Calculated properties

Within r2SCAN+rVV10, AlMe3 adsorbed on amorphous SiO2 with 2.1 OSiMe3 and 2.1 OH per nm² (coverage 0.69 per nm², intact) (remark: distant slab atoms move, so it may depend on the cell's size; one small patch, and a learned potential made the glass; the surface is metastable, as it has a lower form) is found to have a shortest bond from adsorbate Al to surface O of 2.01 Å and a largest change in Al-C bond length on adsorption of 0.031 Å.

A Ga atom (bonded to 5 O; 4.00 Å from the defect) at interstitial H (charge +1; as a hydroxyl; nearest metals Zn at 2.5 Å, Ga at 2.6 Å, In at 2.6 Å, Zn at 2.9 Å and In at 3.1 Å) in amorphous InGaZnO4 (cooled at 270 K/ps) was studied in LAK on r2SCAN geometries (remark: such values missed their lab check; a learned potential made the glass; the sign means little, as η is near 1), where its quadrupole coupling C_Q of ⁷¹Ga equals -15.8 MHz.

B at an interstitial site (Bᵢ) in titanium monosilicide (Pnma) (under 1 bar each of B2H6 and H2, if no compound forms) was studied in DFT (r2SCAN) (remark: not checked against measurements), where its log10 of the solubility in B atoms per host atom (100 °C) equals -13.4 and its log10 of the solubility in B atoms per host atom (400 °C) equals -5.3.

Within transition-state theory on rev-vdW-DF2//r2SCAN+rVV10 (no better than guessing on published processes), the initial uptake of isopropoxodimethylaluminium with no inhibitor on clean Ru(0001) compared with amorphous Al₂O₃ with an OH density of 7.2 nm⁻² (precursor at 10 Pa) (remark: this method missed its lab check on sticking probabilities; first steps on ideal surfaces, not a film's selectivity; one patch of a glass that a learned potential made; the slab has a lower form; this approach missed its lab check on selectivity; uptake on Al2O3 may be too high; uptake on Ru(0001) may be too high) is found to have a log10 of the uptake rate on Ru(0001) over that on Al2O3 (150 °C) of 0.0, a log10 of the uptake rate on Ru(0001) over that on Al2O3 (250 °C) of 0.0 and a log10 of the uptake rate on Ru(0001) over that on Al2O3 (350 °C) of 0.0.

Within hybrid DFT (HSE06), an N dangling bond (backed by two Ga and one Al) near the interface of Si₃N₄ on the polar faces of Al₀.₂₅Ga₀.₇₅N (1.1 Å into the Al0.25Ga0.75N from interface 2, the N face, (000-1), of Al0.25Ga0.75N against Si3N4, Fermi level at the VBM of Al0.25Ga0.75N, against H2 molecules) (remark: one site in one model; not checked against measurements) is found to have a formation energy from the H-passivated site (charge 0) of 2.61 eV and a formation energy from the H-passivated site (charge -1) of 4.13 eV.

Mo incorporated on the Al sublattice (Mo_{Al}) in zinc blende aluminum monophosphide was studied in r2SCAN with HSE06 band edges (remark: less sure for a partly filled d or f shell; a charge may not be stable), where its transition level above valence band (0/-1) equals 2.18 eV and its transition level below conduction band (0/-1) equals 0.10 eV.

LaB₂C₂ (P4/mbm) (r2SCAN structure) was studied in DFT-PBEsol, where its ballistic conductance per area (across the (001) plane) equals 0.348 ×10¹⁵ S/m², its ballistic conductance per area (across the (100) plane) equals 0.487 ×10¹⁵ S/m², its ballistic conductance per area (across the (110) plane) equals 0.488 ×10¹⁵ S/m², its ballistic conductance per area (across the (101) plane) equals 0.403 ×10¹⁵ S/m² and its ballistic conductance per area (across the (111) plane) equals 0.419 ×10¹⁵ S/m².

Within harmonic transition-state theory on optB88-vdW//rev-vdW-DF2, Ni(CH₂CHCH₂)* ⟶ Ni(CH₂CCH₂)* + H* at the Ni-terminated (100) facet of δ-phase Ni₂Si (lattice constants b < a < c) (remark: the same calculation in rev-vdW-DF2 missed its lab check on barriers; the barrier may be too low, as DFT didn't follow the whole path) is found to have a log10 of the forward rate constant in s⁻¹ (200 °C) of 4.0, a log10 of the forward rate constant in s⁻¹ (300 °C) of 5.6, a log10 of the forward rate constant in s⁻¹ (400 °C) of 6.8 and a log10 of the backward rate constant in s⁻¹ (300 °C, per site at unit coverages) of 10.7.